DFT results

[r2SCAN] Sc6RuZn3 (P21/m): cell volume per atom = 19 Å³/atom
[r2SCAN] SrZn2Ge2 (C2/m, no. 12): cell volume per atom = 20 Å³/atom
[r2SCAN] Mg8RhPd2 (Immm, no. 71): cell volume per atom = 18 Å³/atom
[r2SCAN] Sc4Ag3Au2 (P-3m1, no. 164): cell volume per atom = 19 Å³/atom